First-principles data

Calculations on V substituting for Ge in Ag2In2GeSe6 in Cc (1 in 4) with PET-OMat-S (machine-learned potential) yield a ΔE_sub of -0.52 eV.

Calculations on the (100) surface of BaPtGe3 in #107 (9.1 Å thick) with HSE06 hybrid DFT (remark: doubtful: it includes the strain energy of another functional's geometry) yield a surface formation energy of 0.78 J/m^2.

Calculations on a neutral Pd-on-Fe antisite (next to 6 Ni, 2 Pd and 4 Pt) in Fe3Pt4PdNi4 in Pm (24-atom cell) with DFT (PBEsol) yield an electronic density of states near the Fermi level (within about 0.4 eV) of 0.943 states/eV per atom, a spin polarization P close to the Fermi level of -39.83 %, a net magnetic moment of the simulation cell (spin only) of 23.99 μB and a largest single-site spin moment (m_max) of 3.088 μB.

With DFT (PBEsol), we obtain for Sn-site Zr (Zr_Sn) in L12 Ni3Sn (substituted fraction x = 1/8) a ΔE_sub of -0.93 eV.

With PBEsol+D3(BJ), we obtain for Y-site La (La_Y) in CaYSn2 in #123 (La doping level: 10%) an electronic density of states near the Fermi level (within about 0.4 eV) of 0.580 states/eV per atom.

Calculations on Pd substituting for Ir in Cs2KIrBr6 in Fm-3m (1 in 4) with DFT (PBEsol) yield a ΔE_sub of 0.16 eV.

Calculations on the (100) surface of Rb2NaZrOF5 in #107 (12.3 Å thick) with GAM yield an ionization potential (IP) of 6.14 eV.

Calculations on a thin (100)-oriented layer of TaGa2Al (~11 Å thick ({110} of the parent tetragonal lattice), outermost Al replaced by Sn) with HISS yield an electronic density of states near the Fermi level (within about 0.2 eV) of 0.289 states/eV per atom.